Calculated properties

Formula & Symmetry & Theory & Result \\
\hline
La$_2$Ni$_4$PtSb$_3$ & #115 & r²SCAN & C$_{abs}$/V of a small sphere in water (400–700 nm) 19 μm²/μm³; C$_{abs}$/V of a small sphere in water (700–1350 nm) 6.6 μm²/μm³ \\
NbPd$_9$Zn$_2$ & #123 & r²SCAN & calculated VBM–CBM gap 0.00 eV \\
Gd$_5$Ru$_2$ & #15 & r²SCAN & fractional change in magnetic moment per fractional change in volume 0.12; inverse volume compressibility 58.9 GPa \\
Mn$_2$FeRuN$_4$ & #1 & r²SCAN & Mn 3d orbital occupancy per atom 5.3; DOS-weighted average of E − E$_F$ over occupied Mn 3d states -3.39 eV; Fe 3d orbital occupancy per atom 6.3; DOS-weighted average of E − E$_F$ over occupied Fe 3d states -3.34 eV; Ru 4d orbital occupancy per atom 6.4; DOS-weighted average of E − E$_F$ over occupied Ru 4d states -3.75 eV \\
YCuAuGa2 & P4/nmm & r²SCAN & Cu–Ga nearest-neighbor distance 2.32 Å; Au–Ga nearest-neighbor distance 2.60 Å; Y–Ga nearest-neighbor distance 3.18 Å \\
Ni$_5$Sb & #65 & r²SCAN & principal EFG component V$_{zz}$ at the Sb site 1.84 ×10²¹ V/m²; electric field gradient asymmetry η at the antimony nucleus 0.06; Sb quadrupolar coupling constant C$_Q$ (absolute value) 24.1 MHz; max. NQR freq. (Sb) 7.23 MHz \\
Ag$_2$CrO$_4$ & #227 & r²SCAN & electron density-of-states effective mass 5.1 m₀; N$_c$ at room temperature 2.9e+20 cm⁻³; ΔE to next CB 0.00 eV; m$_h$* 1.8 m₀; m$_h$* (DOS) 3.9 m₀; VB effective density of states at room temperature 1.9e+20 cm⁻³ \\
Ca$_2$Ni$_2$O$_5$ & #55 & r²SCAN+U & Ni local moment 1.11 Bohr magnetons \\
NbV3O10 & P-4m2 & r²SCAN + spin-orbit coupling & spin splitting of the valence band 0.00 meV; magnitude of the conduction-band spin splitting 0.00 meV \\
La2Ru3PtGe4 & P-4m2 & r²SCAN & reflectance at 450 nm 39 %; reflectance at 550 nm 47 %; reflectance at 633 nm 45 %; reflectance at 650 nm 44 % \\
AgBi$_2$ScS$_5$ & #36 & r²SCAN & bulk modulus B$_0$ 37 GPa \\
Ba$_6$Ge$_2$Bi & #71 & r²SCAN & calculated VBM–CBM gap 0.00 eV \\
Zr$_2$NiSi & #11 & r²SCAN & rigidity modulus 66.5 GPa; Young's modulus 173 GPa; Poisson's ratio σ 0.30; density 6.40 g/cm³; inverse volume compressibility 143 GPa; universal elastic anisotropy index 1.2 \\
Mg$_2$AgGa$_3$ & #25 & r²SCAN & C$_{abs}$/V of a small sphere in water (400–700 nm) 8.4 μm²/μm³; C$_{abs}$/V of a small sphere in water (700–1350 nm) 2.0 μm²/μm³ \\
Tl4AtBr3 & Cmmm & HSE & calculated VBM–CBM gap 2.35 eV \\
Fr2KCmF6 & I4/m & r²SCAN shifted to the HSE06 gap & zero-frequency electronic refractive index 1.52; electronic contribution to the dielectric constant 2.32; refractive index at a wavelength of 589 nm 1.53; Δn (long-wavelength limit) 0.000; birefringence value (Δn) at λ = 589 nm 0.000; V-number 81 \\
Ba2NiRhIn6 & R-3m & r²SCAN & 11 component of the elastic stiffness tensor in Voigt notation 98.5 GPa; 12 component of the elastic stiffness tensor in Voigt notation 40.3 GPa; 13 component of the elastic stiffness tensor in Voigt notation 43.4 GPa; 33 component of the elastic stiffness tensor in Voigt notation 87.1 GPa; 44 component of the elastic stiffness tensor in Voigt notation 43.2 GPa; 14 component of the elastic stiffness tensor in Voigt notation -15.8 GPa \\
ZrCuGeAs & P4/nmm & r²SCAN & ε$_1$ at 633 nm -0.78; imaginary part of the dielectric constant at a wavelength of 633 nm 27 \\
La$_3$Ni$_4$In$_4$ & #71 & r²SCAN & worst-axis ρ$_{0λ}$ 29.9 ×10⁻¹⁶ Ω m² \\
Ga$_2$AsS$_4$ & #126 & r²SCAN & electron density-of-states effective mass 9.3 m₀; N$_c$ at room temperature 7.1e+20 cm⁻³; ΔE to next CB 0.00 eV; m$_h$* 2.5 m₀; m$_h$* (DOS) 4.1 m₀; VB effective density of states at room temperature 2.1e+20 cm⁻³ \\
Mg$_8$CuIn$_2$ & #71 & r²SCAN & unscreened Drude plasma energy 5.52 eV; lowest unscreened intraband plasma energy over electric-field directions 5.35 eV; lowest-energy plasmon 11.42 eV; Q$_{LSP}$ (−ε′/ε″) at 633 nm 0.87; solar absorptance of an opaque sample 24 %; daylight transmission at 10 nm thickness 13 % \\
C28H38Br2Cu2N2P2PtS2 & P-1 & r²SCAN+rVV10 & average partial charge on nitrogen by Bader partitioning -1.33 e; average partial charge on hydrogen by Bader partitioning 0.07 e; average partial charge on platinum by Bader partitioning 0.21 e; average partial charge on copper by Bader partitioning 0.59 e; average partial charge on carbon by Bader partitioning -0.15 e; average partial charge on phosphorus by Bader partitioning 2.01 e \\
LiAgBr$_2$ & #156 & r²SCAN+rVV10 & ab-plane hole mass 1.5 m₀; hole effective mass along the c axis 9.1 m₀ \\
TaMnB$_4$ & #191 & r²SCAN & 11 component of the elastic stiffness tensor in Voigt notation 609 GPa; 12 component of the elastic stiffness tensor in Voigt notation 106 GPa; 13 component of the elastic stiffness tensor in Voigt notation 101 GPa; 33 component of the elastic stiffness tensor in Voigt notation 208 GPa; 44 component of the elastic stiffness tensor in Voigt notation 142 GPa \\
Pb$_2$GaAlS$_5$ & #36 & r²SCAN & volume per atom 22.5 Å^3/atom \\
Sr2IrPtIn4 & Amm2 & r²SCAN & interband imaginary permittivity ε″ at 0.5 eV 53; interband imaginary permittivity ε″ at 0.75 eV 37; interband imaginary permittivity ε″ at 1 eV 24; interband imaginary permittivity ε″ at 1.25 eV 20; interband imaginary permittivity ε″ at 1.5 eV 21; interband imaginary permittivity ε″ at 2 eV 12 \\
C$_9$H$_{16}$B$_9$CoP$_2$ & #2 & r²SCAN+rVV10 & average partial charge on cobalt by Bader partitioning 0.49 e; average partial charge on boron by Bader partitioning 0.59 e; average partial charge on carbon by Bader partitioning -0.07 e; average partial charge on phosphorus by Bader partitioning -0.18 e; average partial charge on hydrogen by Bader partitioning -0.30 e \\
Y$_2$TiGaN & #123 & r²SCAN & ε$_1$ at 633 nm 3.3; imaginary part of the dielectric constant at a wavelength of 633 nm 21 \\
RbGdCu$_2$P$_2$ & #164 & HSE & calculated VBM–CBM gap 0.00 eV \\
Y$_4$MnOS$_6$ & #186 & r²SCAN & formation enthalpy -2.37 eV per atom \\
ZrPtSn & F-43m & r²SCAN & band-gap shift per unit pressure 10.0 meV/GPa; calculated band-gap deformation potential dE_g/d ln V -1.46 eV; calculated dE_g^dir/d ln V -1.02 eV; inverse volume compressibility 146 GPa \\
IrAsP & P21 & r²SCAN & hole mass 18° off the bc-plane normal 1.2 m₀; effective mass of holes in the plane normal to that direction 0.27 m₀ \\